Computed values

We ran rev-vdW-DF2//r²SCAN+rVV10 on tetrakis(dimethylamido)hafnium adsorbed on a full inhibitor layer of acetic acid (bound by AcOH → C2H3O2* + H*; 3.2 per nm²) on clean TiSi2(001) with the C54 structure (1.57 nm² supercell) (remark: not checked against measurements; the slab has a lower form) and found that its E_ads of the molecule (negative = bound) is -0.90 eV. We ran optB88-vdW//r²SCAN+rVV10 on methylsilane adsorbed on Si(100)-(2×1), with one Cl on each dimer atom (1.18 nm² cell) (remark: not checked against measurements) and found that its E_ads of the molecule (negative = bound) is -0.26 eV. When bis(ethylcyclopentadienyl)ruthenium adsorbed on a full inhibitor layer of butylamine (bound by BuNH2 → C4H11N*; 1.7 per nm²), less one molecule per cell, on amorphous Si3N4 with 4.3 NH2 and 4.3 NH per nm² (1.16 nm² cell) is calculated with r²SCAN+rVV10 (remark: not checked against measurements; one patch of a glass that a learned potential made; the slab has a lower form), the E_ads of the molecule (negative = bound) is -1.05 eV. When H2 adsorbed on a full inhibitor layer of methanesulfonic acid (bound by MeSO3H + OH* → CH3SO3* + H2O; 3.4 per nm²) on amorphous SiO2 with 4.1 OH per 100 Å² of surface (1.45 nm² supercell) is calculated with rev-vdW-DF2//r²SCAN+rVV10 (remark: r2SCAN+rVV10 missed its lab check on layers' densities and losses; one patch of a glass that a learned potential made; the slab has a lower form), the E_ads of the molecule (negative = bound) is -0.11 eV.